DFT results

bare W(110), reaction HfCp(NMe2)3 → Hf(C5H5)(NMe2)2* + NMe2* (HfCp(NMe2)3 = (cyclopentadienyl)tris(dimethylamido)hafnium) at a full inhibitor layer of 3-hexyne (bound by hexyne → C6H9* + ½ H2; 3.4 per nm²), 1.48 nm² cell, gas at 10 Pa; transition-state theory on r2SCAN+rVV10 (remark: not checked against measurements; from a constrained structure, not a true saddle; the final products' energy is unknown; the inhibitors move aside, over an unknown barrier; with estimated vibrations); log10 of the net rate per site in s⁻¹, ignoring competing reactions (150 °C): -54.2; log10 of the net rate per site in s⁻¹, ignoring competing reactions (250 °C): -45.2; log10 of the net rate per site in s⁻¹, ignoring competing reactions (350 °C): -39.1
hydroxylated (1̄11) surface of monoclinic ZrO₂, with 4.5 bridging OH groups per nm², reaction O-H* + MoO2Cl2 → O-MoO2Cl* + HCl at a full inhibitor layer of bis(dimethylamino)dimethylsilane (bound by SiMe2(NMe2)2 + H* → SiC4H12N* + C2H7N; 2.3 per nm²), less one molecule per cell,, in-plane cell area 1.33 nm², pressure of the gas 10 Pa; transition-state theory on rev-vdW-DF2//r2SCAN+rVV10 (remark: not checked against measurements; from a constrained structure, not a true saddle; the true top may be higher; with estimated vibrations); log10 of the net rate per site in s⁻¹, ignoring competing reactions (250 °C): 4.2; log10 of the net rate per site in s⁻¹, ignoring competing reactions (400 °C): 4.2; log10 of the net rate per site in s⁻¹, ignoring competing reactions (550 °C): 4.1
clean Cu(111) surface, reaction Ru(tmm)(CO)3 → Ru(tmm)(CO)2* + CO* (Ru(tmm)(CO)3 = tricarbonyl(trimethylenemethane)ruthenium) at a full inhibitor layer of iodoethane (bound by EtI → C2H5* + I*; 2.7 per nm²), less one molecule per cell,, in-plane cell area 1.48 nm², pressure of the gas 10 Pa; transition-state theory on r2SCAN+rVV10 (remark: not checked against measurements; the inhibitors move aside, over an unknown barrier; the product can fall back, so it assumes a further step that takes 1 s; with estimated vibrations); log10 of the net rate per site in s⁻¹, ignoring competing reactions (150 °C): -0.6; log10 of the net rate per site in s⁻¹, ignoring competing reactions (250 °C): -3.0; log10 of the net rate per site in s⁻¹, ignoring competing reactions (350 °C): -4.6
bare WC(0001), ending in W, reaction SiMe3(NMe2) → SiMe3* + NMe2* (SiMe3(NMe2) = (dimethylamino)trimethylsilane), 0.88 nm² cell, gas at 10 Pa; transition-state theory on r2SCAN+rVV10 (remark: this method missed its lab check on sticking probabilities; a higher saddle may lie on the way; a lower, reacted state exists; an unconfirmed saddle; crowded by its periodic images; with estimated vibrations); log10 of the net rate per site in s⁻¹, ignoring competing reactions (150 °C): 3.9; log10 of the net rate per site in s⁻¹, ignoring competing reactions (250 °C): 2.8; log10 of the net rate per site in s⁻¹, ignoring competing reactions (350 °C): 1.6; log10 of the net rate per site in s⁻¹, ignoring competing reactions (450 °C): 0.4
amorphous Al2O3 with 7.2 OH per nm², reaction OH* + AcOH → OAc* + H2O (AcOH = acetic acid), 1.11 nm² cell, gas at 10 Pa; transition-state theory on optB88-vdW//r2SCAN+rVV10 (remark: r2SCAN+rVV10 missed its lab check on sticking probabilities; includes a surface proton's move; one patch of a glass that a learned potential made; other bonds change too; the slab has a lower form; with estimated vibrations); log10 of the net rate per site in s⁻¹, ignoring competing reactions (150 °C): 4.5; log10 of the net rate per site in s⁻¹, ignoring competing reactions (250 °C): 4.5; log10 of the net rate per site in s⁻¹, ignoring competing reactions (350 °C): 4.4; log10 of the net rate per site in s⁻¹, ignoring competing reactions (450 °C): 4.3
amorphous Si3N4 with 4.3 NH2 and 4.3 NH per nm², reaction MoF6 → MoF5* + F* at a full inhibitor layer of acetic acid (bound by AcOH + NH2* → C2H3O2* + NH3; 4.3 per nm²), less one molecule per cell,, 1.16 nm² cell, gas at 10 Pa; transition-state theory on optB88-vdW//r2SCAN+rVV10 (remark: not checked against measurements; its edge-sharing tetrahedra may be unusually reactive; one patch of a glass that a learned potential made; the product can fall back, so it assumes a further step that takes 1 s; the slab has a lower form; with estimated vibrations); log10 of the net rate per site in s⁻¹, ignoring competing reactions (250 °C): -2.1; log10 of the net rate per site in s⁻¹, ignoring competing reactions (400 °C): -4.7; log10 of the net rate per site in s⁻¹, ignoring competing reactions (550 °C): -6.3
Si0.5Ge0.5(100), with OH on each dimer's Si and H on its Ge, on alternate sides of the row, reaction OH* + aniline → NHPh* + H2O, in-plane cell area 1.22 nm², pressure of the gas 10 Pa; transition-state theory on optB88-vdW//r2SCAN+rVV10 (remark: r2SCAN+rVV10 missed its lab check on sticking probabilities; one random arrangement of the alloy; with estimated vibrations); log10 of the net rate per site in s⁻¹, ignoring competing reactions (150 °C): -9.8; log10 of the net rate per site in s⁻¹, ignoring competing reactions (250 °C): -8.2; log10 of the net rate per site in s⁻¹, ignoring competing reactions (350 °C): -7.1; log10 of the net rate per site in s⁻¹, ignoring competing reactions (450 °C): -6.3
amorphous Ta2O5 with 4.7 OH per nm², reaction O-[C3H9Si]* + MoO2Cl2 → O-MoOCl2(O[C3H9Si])* at a full inhibitor layer of (dimethylamino)trimethylsilane (bound by SiMe3(NMe2) + H* → SiC3H9* + C2H7N; 3.9 per nm²), 1.27 nm² cell, gas at 10 Pa; transition-state theory on HSE06-D3(BJ)//r2SCAN+rVV10 (remark: not checked against measurements; one patch of a glass that a learned potential made; the product can fall back, so it assumes a further step that takes 1 s; the slab has a lower form; with estimated vibrations); log10 of the net rate per site in s⁻¹, ignoring competing reactions (250 °C): -19.2; log10 of the net rate per site in s⁻¹, ignoring competing reactions (400 °C): -16.8; log10 of the net rate per site in s⁻¹, ignoring competing reactions (550 °C): -16.4
bare cubic TaN(100), distorted, reaction HfI4 → HfI3* + I*, in-plane cell area 1.54 nm², pressure of the gas 10 Pa; transition-state theory on optB88-vdW//r2SCAN+rVV10 (remark: r2SCAN+rVV10 missed its lab check on sticking probabilities; a structure isn't fully relaxed; its electronic state is in doubt; the ideal slab's distortion is peculiar to this cell; the product can fall back, so it assumes a further step that takes 1 s; the product is barely a minimum); log10 of the net rate per site in s⁻¹, ignoring competing reactions (150 °C): -7.0; log10 of the net rate per site in s⁻¹, ignoring competing reactions (250 °C): -5.5; log10 of the net rate per site in s⁻¹, ignoring competing reactions (350 °C): -4.5; log10 of the net rate per site in s⁻¹, ignoring competing reactions (450 °C): -3.8
bare TiN(100), reaction Ru(EtCp)2 → C14H17Ru* + H* (by C-H scission, on the surface's metal atoms; Ru(EtCp)2 = bis(ethylcyclopentadienyl)ruthenium) at a full inhibitor layer of butyltrihydroxysilane (bound by Si(nBu)(OH)3 → SiC4H11O3* + ½ H2; 5.6 per nm²), 1.78 nm² cell, gas at 10 Pa; transition-state theory on rev-vdW-DF2//r2SCAN+rVV10 (remark: not checked against measurements; a surface atom is drawn up, over an unknown barrier; from a constrained structure, not a true saddle; its electronic state is in doubt; the final products' energy is unknown; with estimated vibrations); log10 of the net rate per site in s⁻¹, ignoring competing reactions (150 °C): -101.7; log10 of the net rate per site in s⁻¹, ignoring competing reactions (250 °C): -82.5; log10 of the net rate per site in s⁻¹, ignoring competing reactions (350 °C): -69.3
a-SiO₂ (4.1 OH/nm²), reaction O-H* + MoF6 → O-MoF5* + HF at a full inhibitor layer of acetic acid (bound by AcOH + OH* → C2H3O2* + H2O; 3.4 per nm²), in-plane cell area 1.45 nm², pressure of the gas 10 Pa; transition-state theory on rev-vdW-DF2//r2SCAN+rVV10 (remark: not checked against measurements; one patch of a glass that a learned potential made; the slab has a lower form; with estimated vibrations); log10 of the net rate per site in s⁻¹, ignoring competing reactions (250 °C): -19.4; log10 of the net rate per site in s⁻¹, ignoring competing reactions (400 °C): -15.4; log10 of the net rate per site in s⁻¹, ignoring competing reactions (550 °C): -12.8
a-HfO₂ (6.7 OH/nm²), reaction O-[C4H12NSi]* + HfI4 → O-HfI3* + [C4H12NSi]I at a full inhibitor layer of bis(dimethylamino)dimethylsilane (bound by SiMe2(NMe2)2 + H* → SiC4H12N* + C2H7N; 1.7 per nm²), less one molecule per cell,, in-plane cell area 1.19 nm², pressure of the gas 10 Pa; transition-state theory on optB88-vdW//r2SCAN+rVV10 (remark: not checked against measurements; one patch of a glass that a learned potential made; with estimated vibrations); log10 of the net rate per site in s⁻¹, ignoring competing reactions (150 °C): -4.5; log10 of the net rate per site in s⁻¹, ignoring competing reactions (250 °C): -3.7; log10 of the net rate per site in s⁻¹, ignoring competing reactions (350 °C): -3.4